DFT results

Calculations on an isolated 1.27 nm thick (111) slab of cobalt monosilicide (P2$_{1}$3, cubic) (20-atomic-layer slab, asymmetrically terminated, top ending in Co and truncated 0.71 Å above the next Si layer, 300 K, J ∥ [10$\bar{1}$]) with RPBE on rescaled r2SCAN geometries (remark: not checked against measurements; functionals differ widely on its moments) yield a ballistic Landauer conductance per unit width at μ − E$_{F}$ = -0.2 eV of 2.53 G₀/nm, a ballistic Landauer conductance per unit width at μ − E$_{F}$ = -0.1 eV of 2.19 G₀/nm, a ballistic Landauer conductance per unit width at μ − E$_{F}$ = +0.1 eV of 3.44 G₀/nm and a ballistic Landauer conductance per unit width at μ − E$_{F}$ = +0.2 eV of 2.74 G₀/nm. With PBEsol on rescaled r2SCAN geometries, we obtain for an isolated 1.05 nm thick (110) slab of ruthenium monoaluminide (Pm$\bar{3}$m, cubic) (5 atomic layers thick, [1$\bar{1}$0] transport direction, T = 300 K) (remark: not checked against measurements; functionals differ widely on its moments) a ballistic Landauer conductance per unit width at μ − E$_{F}$ = -0.2 eV of 14.0 G₀/nm, a ballistic Landauer conductance per unit width at μ − E$_{F}$ = -0.1 eV of 14.2 G₀/nm, a ballistic Landauer conductance per unit width at μ − E$_{F}$ = +0.1 eV of 11.0 G₀/nm and a ballistic Landauer conductance per unit width at μ − E$_{F}$ = +0.2 eV of 8.92 G₀/nm. Calculations on an isolated 1.17 nm thick (001) slab of moly disilicide (I4/mmm, tetragonal) (9 atomic planes, Si termination top and bottom, bulk-truncated d$_{12}$(Si–Mo) = 1.29 Å, 300 K, I ∥ [010]) with PBEsol + non-self-consistent spin-orbit coupling on rescaled r2SCAN geometries (remark: not checked against measurements) yield a ballistic Landauer conductance per unit width at μ − E$_{F}$ = -0.2 eV of 6.61 G₀/nm, a ballistic Landauer conductance per unit width at μ − E$_{F}$ = -0.1 eV of 3.59 G₀/nm, a ballistic Landauer conductance per unit width at μ − E$_{F}$ = +0.1 eV of 5.00 G₀/nm and a ballistic Landauer conductance per unit width at μ − E$_{F}$ = +0.2 eV of 6.43 G₀/nm. With PBEsol on rescaled r2SCAN geometries, we obtain for a free-standing 1.16 nm thick (100) film of Ir (Fm-3m) (6 atomic layers, with 6.7 F atoms/nm² adsorbed in an ordered layer on the top face, 300 K, current along [001]) (remark: not checked against measurements) a ballistic conductance per unit width G/W of 18.9 G₀/nm, a ballistic conductance normalised to cross-sectional area of 1.27 ×10¹⁵ S/m², an area-normalized ballistic conductance relative to bulk of 0.619, a conductivity relative to bulk at the same constant relaxation time of 0.394 and a ballistic conductance ratio G/G$_{clean}$ (same crystallographic direction) of 0.722.